First-principles data

With rev-vdW-DF2, we obtain for the reaction Ir(C2H4)2(Cp)* → Ir(cyclo[CCHCHCHCH])(C2H4)2* + H* on Si-terminated IrSi(011) (axes b < a < c) (remark: this method missed its lab check) an energy of the transition state relative to the gas-phase reactant of -0.58 eV.
With optB88-vdW//rev-vdW-DF2, we obtain for the reaction Al(hfac)I2* → AlI2* + hfac* on Al-terminated θ-CuAl2(001) (hfac: hexafluoroacetylacetonate) (remark: the same calculation in rev-vdW-DF2 missed its lab check) an energy of the transition state relative to the gas-phase reactant of -2.58 eV.
Calculations on the reaction NH3* → NH2* + H* on Ru(0001) precovered with 1.9 chd per nm² (1.59 nm² cell, chd: 1,3-cyclohexadiene) with optB88-vdW//rev-vdW-DF2 (remark: the same calculation in rev-vdW-DF2 missed its lab check on clean surfaces' barriers; any barrier to entering the layer is left out) yield an energy of the transition state relative to the gas-phase reactant of 0.19 eV.
With RPBE//rev-vdW-DF2, we obtain for the surface reaction BH2OCH(CH2N(CH3)2)(CH3)(ads) → dmap(ads) + BH2(ads) on Cu(111) (dmap: 1-dimethylamino-2-propoxide) an energy of the transition state relative to the gas-phase reactant of 2.29 eV.
With RPBE//rev-vdW-DF2, we obtain for the reaction SiCl2* → SiCl* + Cl* on Si/Ti-terminated Ti5Si3(0001) (remark: its magnetic state may differ from rev-vdW-DF2's; the program warned about an electronic state; the barrier may be too low, as DFT didn't follow the whole path; the saddle is mainly another motion than the bond's breaking) an energy of the transition state relative to the gas-phase reactant of -2.13 eV.
With RPBE//rev-vdW-DF2, we obtain for SiCl3I(a) → SiCl2I(a) + Cl(a) on the Si-terminated (111) face of NiSi2 an energy of the transition state relative to the gas-phase reactant of 1.32 eV.
With optB88-vdW//rev-vdW-DF2, we obtain for the reaction Rh(cod)(Cp)* → Rh(cyclo[CCHCHCHCH])(cod)* + H* on Rh(111) precovered with 10.2 H per nm² (1.57 nm² cell, cod: 1,5-cyclooctadiene) (remark: the same calculation in rev-vdW-DF2 missed its lab check on clean surfaces' barriers; the barrier may be too high, as the path starts above the reactants' lowest state; any barrier to entering the layer is left out) an energy of the transition state relative to the gas-phase reactant of -0.96 eV.
Calculations on (CH3)2NNH2* → N(CH3)2* + NH2* on Ir(111) precovered with 11.6 F atoms/nm² (A = 1.03 nm²) with r2SCAN+rVV10//rev-vdW-DF2 (remark: the same calculation in rev-vdW-DF2 missed its lab check on clean surfaces' barriers; any barrier to entering the layer is left out) yield an energy of the transition state relative to the gas-phase reactant of -3.53 eV.
Calculations on the surface reaction AlClI2_ads → AlI2_ads + Cl_ads on RhAl(110), Al/Rh termination with r2SCAN+rVV10//rev-vdW-DF2 (remark: the same calculation in rev-vdW-DF2 missed its lab check; the saddle has no imaginary mode on a rigid slab) yield an energy of the transition state relative to the gas-phase reactant of -2.72 eV.
With RPBE//rev-vdW-DF2, we obtain for cyclo[CH(CH2CH3)CH2CH2CH2CH2CH2]* → cyclo[C(CH2CH3)CH2CH2CH2CH2CH2]* + H* on Mo(110) an energy of the transition state relative to the gas-phase reactant of 1.93 eV.
Calculations on the reaction Ru(chd)(CO)3* → Ru(CO)3* + chd* on Ru/Si-terminated CsCl-type RuSi(110) (chd: 1,3-cyclohexadiene) with RPBE//rev-vdW-DF2 (remark: the path may rise further; only an estimate, as no saddle converged) yield an energy of the transition state relative to the gas-phase reactant of 0.95 eV.
Calculations on the reaction Ni(tmeda)Cl2* → Ni(CH3N(CH2)CH2CH2N(CH3)CH3)Cl2* + H* on Ni/Si-terminated NiSi(111) precovered with 2.6 Si per nm² (1.54 nm² cell, tmeda: tetramethylethylenediamine) with rev-vdW-DF2 (remark: this method missed its lab check on clean surfaces' barriers) yield an energy of the transition state relative to the gas-phase reactant of 0.07 eV.
Calculations on the reaction Si3H8* → SiH3SiHSiH3* + H* on Si-terminated TiSi(210) (axes b < c < a) with RPBE//rev-vdW-DF2 (remark: it probably has a faster way to split) yield an energy of the transition state relative to the gas-phase reactant of -0.31 eV.
With optB88-vdW//rev-vdW-DF2, we obtain for the elementary step CpAl(N(CH3)2)2* → CpAl(N(CH3)2)* + N(CH3)2* over CoAl(110) with mixed Al/Co termination (remark: the same calculation in rev-vdW-DF2 missed its lab check) an energy of the transition state relative to the gas-phase reactant of -2.52 eV.
Calculations on SiBrCl3(a) → SiBrCl2(a) + Cl(a) on the Si-terminated (10-12) face of TaSi2 with RPBE//rev-vdW-DF2 yield an energy of the transition state relative to the gas-phase reactant of 0.98 eV.
With RPBE//rev-vdW-DF2, we obtain for the reaction Al(CH3)2Cl* → Al(CH3)2* + Cl* on Al-terminated Al3Ti(110) (remark: only an estimate, as no saddle converged; the top lies below the separated reactants or products) an energy of the transition state relative to the gas-phase reactant of -0.25 eV.